[LAK] interstitial H in a stack of amorphous HfO2 between TiN(001) electrodes with 5.2 more O per nm², 9.9 Å from the electrode's outer plane at interface 1, in the amorphous HfO2, 8.6×10¹³ per cm² (remark: one site in one model; includes a wider rearrangement of the stack; only one void was searched; not checked against measurements): defect formation energy, E_F set by the metal electrode, μ from the total energy of the H₂ molecule = -0.42 eV
[HSE06] O site occupied by C in a stack of amorphous Al₂O₃ between two TiN(001) contacts with an extra 5.2 O per nm², site coordinated to 2 Al and 1 Ti, 2.0 Å from the electrode's surface plane at interface 1, 8.6×10¹³ cm⁻² (remark: one site in one model; not checked against measurements): ΔE_f at the electrode Fermi energy (reference states: graphite, O₂ molecule) = 7.86 eV
[PBEsol] Al occupying one Ti site in a stack of orthorhombic-phase Hf₀.₅Zr₀.₅O₂ between (111)-oriented TiN electrodes, in the outermost electrode layer at interface 1, site coordinated by 3 N, 1 O and 1 Zr, areal density 6.3×10¹³ cm⁻² (remark: one site in one model; includes another atom's leaving its site; not checked against measurements): formation energy at the Fermi level of the electrode, with fcc Al and hcp Ti as reservoirs = 1.18 eV
[r²SCAN] O vacancy in Mo(110)/m-HfO₂(010)/Mo(110) with Δn_O = +5.6 nm⁻², in m-HfO₂, 9.5 Å from the outermost atomic plane of the electrode at interface 2, coordinated by 4 Hf, 9.4×10¹³ cm⁻² (remark: one site in one model; not checked against measurements): defect formation energy, E_F set by the metal electrode, μ from the total energy of the O₂ molecule = 6.78 eV, O scavenging energy, site to electrode interstitial (negative if favorable) = 5.93 eV, energy to move O from this site to the nearer interface (negative if favorable) = 2.80 eV